Task: estimate the PBEsol result for Rb2ZrCl4Br2 (I4/m).
Answer: shear modulus (Hill average) 4.94 GPa, Young's modulus (Hill average) 12.81 GPa, elastic constant C11 19.72 GPa, elastic constant C12 4.91 GPa and elastic constant C13 7.42 GPa

Q: What does MS-B86bl give for a freestanding sheet of HfSnSe4 (No. 11) (1-layer-thick film)?
A: The ionization potential is 5.81 eV.